Simulation summary

| Formula | Space group | Method | Result | experiment |
|---|---|---|---|---|
| TbAgTe2 | P-42_1m, no. 113 | r²SCAN+rVV10 | crystal density 7.37 g/cc; energy relative to the most stable decomposition products -1 meV per atom | - |
| Pa2Au2In | P4/mbm, no. 127 | r²SCAN | bulk modulus 107 GPa | - |
| NaCuBr2 | R-3m | GGA-PBE | computed bandgap 2.56 eV | - |
| beta-trimagnesium diarsenide | P-3m1, no. 164 | GGA-PBE | crystal density 3.42 g/cc; E_coh per atom 2.70 eV atom⁻¹ | Mg3As2 (phase not stated): density 3.148 g/cm³ (298 K, cubic) |